First-principles data

According to harmonic transition-state theory on RPBE//rev-vdW-DF2, the reaction CH3OH* → CH3* + OH* on Ru(0001) precovered with 1.3 (EtCp) per nm² (1.59 nm² cell) (remark: only an estimate, as no saddle converged) has a decadic logarithm of the forward rate coefficient in s⁻¹ at 200 °C of -3.7, a decadic logarithm of the forward rate coefficient in s⁻¹ at 300 °C of -0.8, a decadic logarithm of the forward rate coefficient in s⁻¹ at 400 °C of 1.2, a log10(k_rev/s⁻¹) at 300 °C, per site at unit coverages of -4.7 and a log10 γ (reaction probability per gas-phase collision with the surface, no blocking by the layer, 300 °C) of -17.0. According to harmonic transition-state theory on rev-vdW-DF2, the reaction C6H6* → CHCHCHCHCHCH* on Mo(110) (remark: this method missed its lab check on barriers) has a decadic logarithm of the forward rate coefficient in s⁻¹ at 200 °C of 2.4, a decadic logarithm of the forward rate coefficient in s⁻¹ at 300 °C of 4.2, a decadic logarithm of the forward rate coefficient in s⁻¹ at 400 °C of 5.5, a log10(k_rev/s⁻¹) at 300 °C of 1.7 and a log10 of the reaction probability per gas-surface collision at 300 °C of 0.0. At the harmonic transition-state theory on rev-vdW-DF2 level, the reaction RhO(hfac)* → Rh(hfac)* + O* on Rh(111) (hfac: hexafluoroacetylacetonate) (remark: this method missed its lab check on barriers) shows a decadic logarithm of the forward rate coefficient in s⁻¹ at 200 °C of 7.7, a decadic logarithm of the forward rate coefficient in s⁻¹ at 300 °C of 8.7, a decadic logarithm of the forward rate coefficient in s⁻¹ at 400 °C of 9.3 and a log10(k_rev/s⁻¹) at 300 °C, per site at unit coverages of 9.7. At the harmonic transition-state theory on r2SCAN+rVV10//rev-vdW-DF2 level, the reaction SiH3N(CH3)2* → SiH2N(CH3)2* + H* on Si-terminated ZrSi2(021) (axes c < a < b) (remark: the same calculation in rev-vdW-DF2 missed its lab check on barriers; DFT didn't follow the whole path) shows a decadic logarithm of the forward rate coefficient in s⁻¹ at 200 °C of 9.9, a decadic logarithm of the forward rate coefficient in s⁻¹ at 300 °C of 10.5, a decadic logarithm of the forward rate coefficient in s⁻¹ at 400 °C of 11.0, a log10(k_rev/s⁻¹) at 300 °C, per site at unit coverages of 0.8 and a log10 of the reaction probability per gas-surface collision at 300 °C of 0.0. According to harmonic transition-state theory on optB88-vdW//rev-vdW-DF2, the reaction Ir(cyclo[C(CH2)CHCHCHCH])* → Ir* + cyclo[C(CH2)CHCHCHCH]* on Ir(111) (remark: the same calculation in rev-vdW-DF2 missed its lab check on barriers) has a decadic logarithm of the forward rate coefficient in s⁻¹ at 200 °C of 0.5, a decadic logarithm of the forward rate coefficient in s⁻¹ at 300 °C of 2.4, a decadic logarithm of the forward rate coefficient in s⁻¹ at 400 °C of 3.8 and a log10(k_rev/s⁻¹) at 300 °C, per site at unit coverages of 4.4. According to harmonic transition-state theory on rev-vdW-DF2, CH2NH(a) → CH2N(a) + H(a) on the Si-terminated (112) face of the tetragonal polymorph of WSi2 (remark: this method missed its lab check on barriers) has a decadic logarithm of the forward rate coefficient in s⁻¹ at 200 °C of 1.6, a decadic logarithm of the forward rate coefficient in s⁻¹ at 300 °C of 3.5, a decadic logarithm of the forward rate coefficient in s⁻¹ at 400 °C of 4.9, a log10(k_rev/s⁻¹) at 300 °C, per site at unit coverages of 0.4 and a log10 of the reaction probability per gas-surface collision at 300 °C of 0.0. According to harmonic transition-state theory on rev-vdW-DF2, the reaction Al(CH3)BrCl* → AlBrCl* + CH3* on Al-terminated γ-TiAl(110) (remark: this method missed its lab check on barriers) has a decadic logarithm of the forward rate coefficient in s⁻¹ at 200 °C of 8.6, a decadic logarithm of the forward rate coefficient in s⁻¹ at 300 °C of 9.2, a decadic logarithm of the forward rate coefficient in s⁻¹ at 400 °C of 9.6, a log10(k_rev/s⁻¹) at 300 °C, per site at unit coverages of 11.0 and a log10 of the reaction probability per gas-surface collision at 300 °C of 0.0. At the harmonic transition-state theory on optB88-vdW//rev-vdW-DF2 level, cyclo[CH2CH2CH2CH2CH2CH]* → cyclo[CH2CH2CH2CH2CHCH]* + H* on CsCl-type RuSi(110) with mixed Ru/Si termination (remark: the same calculation in rev-vdW-DF2 missed its lab check on barriers) shows a decadic logarithm of the forward rate coefficient in s⁻¹ at 200 °C of 3.2, a decadic logarithm of the forward rate coefficient in s⁻¹ at 300 °C of 5.1, a decadic logarithm of the forward rate coefficient in s⁻¹ at 400 °C of 6.4 and a log10(k_rev/s⁻¹) at 300 °C, per site at unit coverages of 5.2.